Formula & Symmetry & Case & Theory & Remark & Result \\
\hline
Sc6YGaO12 & R-3 & - & DFT (PBEsol) & - & compression modulus 179 GPa \\
delta-tungsten mononitride & - & under biaxial strain of +1% in the (10-10) plane & r2SCAN meta-GGA & without LO-TO splitting & maximum zone-center phonon frequency (no LO-TO splitting) 458 cm^-1 \\
RuWO4 & I41md & - & SOGGA & - & cell volume per atom 11 Å3/atom \\
GaSb4P2As3 & I-4m2 & - & r2SCAN meta-GGA & - & cell volume per atom 28 Å3/atom \\
Ba4Pt2ZnCuSb4 & Imm2 & [001] axis strained uniaxially by -1% & r2SCAN+D3(BJ)-ATM & - & cell volume per atom 29 Å3/atom \\
FrCsAgAlCl6 & F-43m & - & DFT (PBEsol) & doubtful & directionally averaged hole effective mass (harmonic mean) 1.087 m_0 \\
Sn2Ge5C & Cmm2 & under biaxial strain of +1.6% in the (100) plane, other dimensions fixed & GFN1-xTB (tight binding) & - & softest optical mode frequency at q = 0 (negative if unstable) 27.22 cm^-1 \\
MgPt5As & P4/mmm & - & r2SCAN meta-GGA & without LO-TO splitting & maximum zone-center phonon frequency (no LO-TO splitting) 269 cm^-1 \\
CaLa2SnO & P4/mmm & - & optB88-vdW & - & near-Fermi-level density of states (DOS, window half-width ≈ 0.2 eV) 0.896 states/eV per atom \\
BaGa2As2 & R-3m & - & PET-OMat-S (machine-learned potential) & - & compression modulus 47 GPa \\
Ba2GaSbO6 & Fm-3m & - & MACE-MPA-0+D3(BJ) (machine-learned potential) & - & shear modulus (VRH average) 80.40 GPa; Young's modulus E in the Hill approximation 203.2 GPa; second-order elastic constant C11 213.8 GPa; second-order elastic constant C12 108.0 GPa; second-order elastic constant C44 106.5 GPa; ν_VRH 0.264 \\
Mg4SnSiO8 & P3m1 & - & PET-OMAD-S+D3(BJ) (machine-learned potential) & - & softest optical mode frequency at q = 0 (negative if unstable) 87.39 cm^-1; lattice thermal conductivity at 300 K, averaged over x, y and z 3.078 W/mK; in-plane (⊥ c) lattice thermal conductivity at 300 K 3.012 W/mK; phonon thermal conductivity along the c-axis at 300 K 3.209 W/mK; orientation-averaged phonon thermal conductivity at 300 K for isotopically pure material 3.107 W/mK \\
Sb6S3Se2Te4 & Cm & pressure: 3 GPa & r2SCAN+D3(BJ) & without LO-TO splitting & maximum zone-center phonon frequency (no LO-TO splitting) 257 cm^-1 \\
CrW3Si8 & C222 & - & SevenNet-l3i5 (machine-learned potential) & - & formation energy from the elements -0.3 eV atom⁻¹ \\
MgYZnGa & F-43m & - & PET-MAD-S 1.6 (machine-learned potential) & - & cell volume per atom 20 Å3/atom \\
SrAlSiO4F & C2/c & - & r2SCAN meta-GGA & - & highest phonon frequency at q = 0 for the cell used in the calculation 942.5 cm^-1 \\
Zn4SeTe3 & P4/mmm & - & DFT-LDA & - & formation energy from the elements -0.2 eV atom⁻¹ \\
CsVS2 & C2/c & - & DFT-LDA & doubtful: it includes the strain energy of another functional's geometry & formation energy from the elements -1.3 eV atom⁻¹ \\
SnGe7C4 & P3m1 & [11-20] axis strained uniaxially by +0.5% & AM05 & - & theoretical energy band gap 0.0 eV \\
Ca4SbTe2Cl & I4/mmm & - & AK13 & - & ε∞ (isotropic average) 5.259; static refractive index n(0) averaged over directions 2.293 \\
CuPSe & Pmn21 & - & MACE-MPA-0 (machine-learned potential) & without LO-TO splitting & maximum zone-center phonon frequency (no LO-TO splitting) 301 cm^-1 \\
Zr2Si3C4Ge & R3m & at 6 GPa & PET-OMat-S (machine-learned potential) & without LO-TO splitting & maximum zone-center phonon frequency (no LO-TO splitting) 808 cm^-1 \\
W2Zr2S7Se & P3m1 & - & r2SCAN+D3(BJ) & - & volumetric mass density 5.802 g/cc; average distance from each atom to its closest neighbor 2.497 Å; a 3.366 Å; c-axis length 24.89 Å; avg. NN distance at the Zr site (6 neighbors) 2.553 Å \\
Hf2Zr2O & P4/mmm & - & HSE06 hybrid DFT & - & compression modulus 137 GPa \\